First-principles data

1. interstitial B at the Si-terminated NiSi2(111) ∥ Ta-terminated WC-prototype TaN(0001) coincidence interface, one solute atom per 0.88 nm², matched at 7:12 surface cells, rotated by 10.9°, TaN strained by -1% and -1%: RPBE (remark: not checked against measurements; an idealized interface, with no sites tried inside the TaN) segregation energy from an interstitial site in bulk NiSi2 (negative if bound) (most stable site) -3.01 eV